Relaxed structures from a DFT study of these cases:
- an O vacancy with added N near the interface of Al2O3 on Si(001)
- an O vacancy near the interface of Al2O3 on Si(001)

They can include metastable forms and reference structures, such as a clean host or a free molecule. Learned potentials proposed many of the starting structures, and made any amorphous part.

A periodic cell (Al54H4NO92Si104, charge +1), relaxed in HSE06:
255
Lattice="10.8885 0 0 0 10.8885 0 0.0498 0.3116 31.9149" pbc="T T T"
O 1.423 4.231 0.089
O 4.01 7.091 0.131
Si 8.362 2.581 0.548
Si 0.216 5.289 0.54
Si 5.089 5.924 0.531
Si 5.995 10.422 0.502
Si 10.683 0.457 0.675
Si 2.541 3.18 0.716
Si 3.018 8.25 0.728
Si 7.724 8.763 0.658
Si 6.857 1.335 1.838
Si 1.365 6.955 1.817
Si 6.784 6.975 1.846
Si 9.543 4.165 1.885
Si 9.484 9.705 1.883
Si 1.411 1.548 1.976
Si 4.095 4.338 1.982
Si 4.297 9.675 2.002
Si 5.505 2.835 3.146
Si 2.829 0.152 3.234
Si 8.185 5.591 3.163
Si 0.019 8.316 3.171
Si 8.195 0.138 3.344
Si 10.877 2.858 3.328
Si 2.697 5.656 3.31
Si 5.528 8.268 3.374
Si 6.842 4.213 4.538
Si 1.406 9.671 4.545
Si 4.144 1.537 4.59
Si 1.371 4.246 4.638
Si 9.543 6.959 4.552
Si 9.551 1.5 4.68
Si 4.093 6.957 4.669
Si 6.87 9.642 4.698
Si 5.481 5.557 5.941
Si 0.061 0.123 5.955
Si 5.477 0.157 5.978
Si 2.76 2.873 5.957
Si 8.181 2.891 5.973
Si 10.896 5.614 5.962
Si 2.737 8.337 5.975
Si 8.235 8.282 6.005
Si 1.403 1.496 7.315
Si 6.839 1.517 7.334
Si 4.123 4.223 7.31
Si 9.55 4.245 7.327
Si 6.837 6.919 7.319
Si 1.386 6.964 7.322
Si 4.104 9.683 7.33
Si 9.598 9.665 7.326
Si 2.745 0.139 8.699
Si 8.225 0.144 8.671
Si 0.028 2.859 8.673
Si 5.47 2.878 8.683
Si 2.768 5.59 8.664
Si 8.197 5.588 8.704
Si 0.048 8.321 8.698
Si 5.477 8.302 8.674
Si 4.117 1.505 10.014
Si 1.401 4.227 10.006
Si 6.84 4.219 10.045
Si 4.126 6.934 10.042
Si 9.562 6.976 10.03
Si 6.862 9.665 10.014
Si 9.56 1.503 10.059
Si 1.388 9.668 10.071
Si 5.515 0.17 11.353
Si 2.745 2.845 11.375
Si 8.172 2.854 11.429
Si 0.042 5.606 11.355
Si 5.52 5.597 11.429
Si 2.757 8.287 11.408
Si 8.208 8.32 11.424
Si 10.902 0.132 11.452
Si 4.179 9.675 12.65
Si 4.157 4.166 12.687
Si 9.542 4.285 12.682
Si 1.392 1.509 12.764
Si 6.819 1.484 12.811
Si 1.377 6.926 12.758
Si 6.898 6.951 12.811
Si 9.51 9.686 12.831
Si 10.833 2.917 14.044
Si 2.809 5.509 14.023
Si 2.84 10.989 14.036
Si 5.534 8.412 14.092
Si 5.453 2.859 14.193
Si 8.269 5.567 14.209
Si 10.875 8.272 14.158
Si 8.131 0.145 14.278
Si 4.175 6.943 15.236
Si 1.431 4.156 15.345
Si 1.435 9.67 15.339
Si 4.082 1.449 15.52
Si 9.477 1.657 15.493
Si 6.866 4.189 15.522
Si 9.586 6.941 15.646
Si 6.733 9.704 15.687
Si 0.424 0.579 16.414
Si 2.136 2.245 16.582
Si 2.682 8.12 16.607
Si 5.714 5.894 16.658
Si 0.509 5.786 16.763
Si 7.97 8.13 17.032
Si 7.923 2.682 17.119
O 1.56 7.006 17.064
Si 5.556 0.484 17.167
O 6.856 6.934 17.245
N 6.955 1.35 17.516
H 0.091 0.261 17.826
H 4.95 5.335 17.786
O 3.591 8.659 17.793
O 2.189 2.343 18.226
O 0.45 5.046 18.206
O 8.555 8.771 18.371
O 8.354 3.393 18.479
O 4.981 0.351 18.703
Al 1.632 0.853 19.327
Al 1.058 3.631 19.275
O 1.492 10.036 19.273
Al 7.088 0.926 19.384
Al 3.743 8.264 19.47
O 2.492 4.666 19.62
O 5.443 7.611 19.619
O 8.827 0.613 19.663
O 0.359 2.052 19.69
O 5.383 4.725 19.826
Al 1.163 6.047 19.795
O 7.918 5.624 19.875
Al 8.658 9.65 19.933
O 2.246 7.478 19.99
Al 6.255 6.15 20.09
O 10.694 7.206 20.101
Al 7.68 3.78 20.161
O 6.893 10.171 20.207
O 6.611 2.313 20.317
Al 4.434 0.215 20.421
Al 0.862 8.788 20.363
O 2.886 1.053 20.553
Al 3.898 4.431 20.605
O 0.265 4.679 20.58
Al 9.863 1.609 20.667
Al 9.122 6.642 20.72
O 4.287 9.402 20.706
O 10.18 9.62 20.817
Al 6.036 8.752 20.947
O 8.077 8.13 21.076
O 9.098 3.139 21.185
O 4.147 3.035 21.644
O 6.125 6.606 21.819
O 5.261 0.734 21.91
O 3.414 5.504 22.029
O 10.65 0.925 22.061
Al 2.819 1.922 22.09
Al 5.873 2.503 22.059
O 6.949 4.061 22.059
O 1.388 9.204 22.119
Al 10.447 4.437 22.164
O 9.096 5.699 22.241
O 1.537 3.133 22.392
Al 10.654 10.029 22.531
O 6.238 9.155 22.716
Al 4.668 6.47 22.776
O 7.378 1.68 22.922
Al 8.201 8.457 22.891
Al 6.677 10.946 22.927
Al 8.337 3.127 22.99
Al 2.181 4.655 23.004
O 0.727 5.615 23.058
Al 7.232 5.58 23.112
O 9.996 8.309 23.186
O 3.999 7.973 23.269
O 8.359 10.227 23.26
O 2.183 0.902 23.353
Al 2.439 8.769 23.418
Al 0.438 1.798 23.539
O 10.084 3.165 23.46
O 5.3 2.732 23.974
O 5.497 5.567 24.006
Al 10.909 7 23.954
O 7.66 7.16 23.963
O 7.971 4.359 24.316
Al 4.988 9.184 24.283
O 10.755 10.822 24.257
O 2.996 4.145 24.458
O 5.738 10.83 24.5
O 1.475 7.843 24.58
Al 4.763 4.201 24.72
O 3.212 9.759 24.725
Al 9.142 10.48 24.846
Al 2.165 0.441 25.101
Al 5.093 1.427 25.097
O 1.058 2.051 25.317
O 10.278 6.155 25.365
Al 8.888 5.073 25.6
O 5.721 8.299 25.649
O 3.465 1.571 25.698
Al 7.408 7.686 25.653
O 8.567 9.044 25.705
Al 2.344 3.143 25.865
O 8.555 0.594 26.199
Al 2.013 8.438 26.205
O 7.74 6.108 26.447
O 1.458 10.221 26.448
O 4.515 4.342 26.494
O 5.888 2.01 26.575
O 1.865 4.886 26.622
O 9.881 4.233 26.82
O 3.483 7.436 26.758
Al 0.289 5.751 26.93
Al 3.424 5.705 27.071
Al 7.365 1.366 27.195
O 0.813 7.523 27.191
Al 5.204 8.116 27.422
Al 8.241 9.76 27.362
O 2.776 2.876 27.728
Al 4.749 2.864 27.691
O 7.26 8.293 27.676
Al 0.424 10.868 27.747
Al 9.681 2.987 27.999
O 9.952 9.732 27.954
O 7.975 2.65 28.181
Al 7.63 6.596 28.17
O 7.067 10.886 28.235
O 10.632 1.531 28.332
O 5.67 6.545 28.263
O 4.7 9.424 28.39
O 9.445 6.9 28.543
Al 10.652 8.142 28.484
O 0.515 5.239 28.695
O 4.451 1.355 28.797
Al 1.919 4.207 28.794
O 3.339 5.279 28.844
O 1.807 10.958 28.946
Al 2.723 1.552 28.957
O 5.623 3.78 28.965
Al 5.468 10.75 29.13
O 7.973 5.232 29.294
Al 5.019 5.402 29.415
Al 7.306 3.642 29.533
Al 9.821 5.418 29.623
O 9.906 3.516 29.689
O 1.661 2.724 29.866
O 0.562 8.607 29.887
Al 10.878 2.092 30.16
Al 1.403 9.959 30.38
O 5.706 10.902 30.853
O 0.403 0.459 31.038
O 5.518 5.572 31.039
O 7.533 3.175 31.164
O 10.284 6.01 31.184
H 8.199 8.691 31.195
O 2.593 9.621 31.534
H 3.389 2.853 31.552
O 9.779 1.997 31.899

A periodic cell (Al54H4NO92Si104, net moment 1 μB), relaxed in HSE06:
255
Lattice="10.8885 0 0 0 10.8885 0 0.0498 0.3116 31.9149" pbc="T T T"
O 1.418 4.228 0.092
O 4.012 7.091 0.131
Si 0.214 5.29 0.546
Si 5.09 5.925 0.536
Si 5.995 10.424 0.508
Si 8.363 2.582 0.552
Si 10.686 0.46 0.681
Si 2.538 3.181 0.722
Si 3.019 8.249 0.732
Si 7.724 8.765 0.665
Si 6.858 1.337 1.843
Si 1.365 6.956 1.822
Si 9.542 4.166 1.891
Si 6.784 6.975 1.853
Si 9.487 9.707 1.888
Si 1.411 1.55 1.985
Si 4.096 4.339 1.985
Si 4.296 9.676 2.007
Si 2.83 0.154 3.242
Si 5.507 2.838 3.153
Si 8.185 5.593 3.172
Si 0.022 8.319 3.178
Si 10.877 2.861 3.335
Si 2.699 5.657 3.316
Si 8.197 0.141 3.35
Si 5.528 8.271 3.38
Si 6.843 4.216 4.548
Si 4.146 1.54 4.599
Si 1.373 4.249 4.647
Si 9.544 6.961 4.562
Si 1.408 9.673 4.555
Si 9.552 1.503 4.69
Si 4.094 6.958 4.677
Si 6.872 9.645 4.705
Si 5.482 5.561 5.949
Si 0.063 0.127 5.963
Si 5.481 0.16 5.985
Si 2.762 2.877 5.965
Si 8.183 2.894 5.982
Si 0.01 5.617 5.97
Si 2.739 8.338 5.982
Si 8.236 8.286 6.012
Si 1.406 1.5 7.327
Si 6.841 1.52 7.346
Si 4.125 4.226 7.321
Si 9.552 4.248 7.337
Si 6.839 6.923 7.33
Si 1.389 6.967 7.334
Si 4.106 9.686 7.339
Si 9.6 9.669 7.336
Si 2.749 0.142 8.704
Si 8.229 0.148 8.68
Si 0.029 2.863 8.68
Si 5.473 2.882 8.69
Si 2.771 5.593 8.671
Si 8.201 5.591 8.709
Si 0.05 8.326 8.704
Si 5.479 8.307 8.68
Si 4.12 1.509 10.026
Si 1.403 4.231 10.018
Si 9.564 6.982 10.04
Si 6.864 9.669 10.026
Si 9.564 1.507 10.072
Si 6.843 4.224 10.056
Si 4.129 6.939 10.053
Si 1.39 9.674 10.082
Si 5.52 0.177 11.358
Si 2.747 2.848 11.377
Si 8.173 2.857 11.433
Si 0.044 5.612 11.357
Si 5.526 5.605 11.43
Si 2.759 8.293 11.411
Si 8.211 8.323 11.428
Si 0.019 0.137 11.459
Si 4.162 4.172 12.69
Si 9.545 4.29 12.69
Si 4.183 9.68 12.658
Si 1.399 1.514 12.778
Si 6.825 1.486 12.826
Si 1.379 6.931 12.768
Si 6.901 6.957 12.823
Si 9.513 9.689 12.841
Si 10.84 2.924 14.039
Si 2.815 5.515 14.013
Si 2.849 10.994 14.039
Si 5.538 8.415 14.088
Si 5.454 2.866 14.185
Si 8.272 5.571 14.209
Si 10.876 8.276 14.158
Si 8.139 0.147 14.28
Si 4.168 6.956 15.24
Si 1.43 4.174 15.346
Si 1.441 9.674 15.344
Si 4.09 1.457 15.531
Si 9.485 1.67 15.499
Si 6.865 4.192 15.528
Si 9.586 6.946 15.66
Si 6.734 9.702 15.698
Si 0.443 0.599 16.395
Si 2.146 2.264 16.561
Si 5.712 5.899 16.643
Si 2.678 8.123 16.602
Si 0.506 5.794 16.755
Si 7.964 8.128 17.025
Si 5.579 0.478 17.136
Si 7.932 2.689 17.098
O 1.56 7.011 17.091
O 6.852 6.929 17.262
N 6.972 1.353 17.505
H 0.133 0.294 17.819
H 4.935 5.343 17.766
O 3.583 8.667 17.796
O 2.177 2.351 18.217
O 0.447 5.048 18.206
O 8.538 8.763 18.382
O 8.355 3.392 18.474
O 5.034 0.348 18.703
Al 1.626 0.853 19.302
Al 1.065 3.626 19.253
O 1.488 10.033 19.285
Al 7.071 0.922 19.358
Al 3.732 8.267 19.465
O 2.498 4.665 19.608
O 5.432 7.609 19.627
O 8.818 0.611 19.659
O 0.361 2.052 19.697
O 5.394 4.715 19.827
Al 1.161 6.043 19.771
O 7.917 5.621 19.872
Al 8.652 9.654 19.927
O 2.242 7.474 19.998
Al 7.674 3.775 20.136
Al 6.254 6.149 20.075
O 10.69 7.199 20.099
O 6.895 10.178 20.24
O 6.61 2.305 20.316
Al 4.442 0.214 20.399
Al 0.855 8.78 20.359
O 2.892 1.054 20.527
Al 3.901 4.426 20.592
O 0.284 4.67 20.581
Al 9.856 1.608 20.656
Al 9.115 6.646 20.709
O 4.281 9.405 20.704
O 10.171 9.611 20.82
Al 6.029 8.752 20.944
O 8.069 8.124 21.079
O 9.092 3.142 21.179
O 4.146 3.034 21.639
O 6.125 6.593 21.815
O 5.243 0.735 21.911
Al 5.872 2.5 22.047
O 3.411 5.494 22.026
O 10.633 0.924 22.061
Al 2.833 1.899 22.075
O 6.945 4.055 22.062
Al 10.432 4.441 22.147
O 1.381 9.195 22.119
O 9.091 5.704 22.235
O 1.547 3.106 22.404
Al 10.652 10.027 22.526
O 6.226 9.147 22.719
Al 4.665 6.462 22.766
O 7.372 1.674 22.921
Al 8.199 8.451 22.885
Al 6.669 10.94 22.914
Al 8.332 3.122 22.979
Al 2.177 4.642 22.993
O 0.722 5.602 23.058
Al 7.228 5.576 23.102
O 9.991 8.303 23.188
O 2.187 0.878 23.339
O 3.994 7.964 23.266
O 8.349 10.219 23.264
O 10.081 3.17 23.448
Al 2.433 8.757 23.413
Al 0.447 1.812 23.512
Al 10.905 6.99 23.946
O 5.293 2.731 23.975
O 5.492 5.569 24.006
O 7.657 7.155 23.96
O 7.97 4.357 24.312
Al 4.986 9.175 24.276
O 10.76 10.806 24.256
O 2.99 4.15 24.46
O 5.726 10.824 24.493
O 1.472 7.829 24.576
Al 4.759 4.201 24.714
O 3.199 9.737 24.737
Al 9.144 10.47 24.842
Al 2.147 0.431 25.088
Al 5.084 1.421 25.09
O 1.054 2.05 25.299
O 10.277 6.151 25.364
Al 8.887 5.069 25.595
Al 7.407 7.682 25.646
O 5.721 8.297 25.649
O 3.454 1.56 25.687
O 8.568 9.037 25.708
Al 2.344 3.132 25.855
O 8.55 0.586 26.197
Al 2.018 8.441 26.192
O 7.741 6.107 26.446
O 1.45 10.221 26.45
O 4.518 4.339 26.492
O 5.88 2 26.573
O 1.864 4.877 26.635
O 9.879 4.229 26.818
O 3.484 7.432 26.756
Al 0.287 5.753 26.927
Al 3.429 5.702 27.067
Al 7.361 1.362 27.19
O 0.815 7.524 27.184
Al 5.205 8.115 27.421
Al 8.239 9.757 27.361
O 2.781 2.868 27.719
Al 4.75 2.863 27.691
O 7.256 8.293 27.68
Al 0.423 10.865 27.751
Al 9.678 2.985 27.997
O 9.948 9.731 27.954
O 7.971 2.648 28.176
Al 7.629 6.595 28.168
O 7.066 10.885 28.235
O 10.628 1.529 28.332
O 5.668 6.542 28.261
O 4.701 9.422 28.39
O 9.444 6.901 28.541
Al 10.653 8.142 28.478
O 0.512 5.243 28.693
O 4.451 1.354 28.801
Al 1.916 4.208 28.773
O 3.34 5.274 28.84
O 1.808 10.959 28.947
Al 2.723 1.553 28.956
O 5.624 3.779 28.965
Al 5.467 10.748 29.134
O 7.973 5.231 29.292
Al 5.018 5.4 29.417
Al 7.308 3.641 29.533
Al 9.822 5.42 29.624
O 9.903 3.517 29.684
O 1.657 2.729 29.853
O 0.564 8.612 29.879
Al 10.877 2.095 30.165
Al 1.404 9.96 30.384
O 5.708 10.901 30.856
O 0.407 0.462 31.04
O 5.519 5.574 31.039
O 7.537 3.175 31.162
O 10.285 6.009 31.184
H 8.195 8.695 31.201
O 2.595 9.616 31.531
H 3.378 2.852 31.552
O 9.783 2.001 31.895
